## TaMn3 (Fm-3m)
DFT-r2SCAN results
volume: 14.9 Å³/atom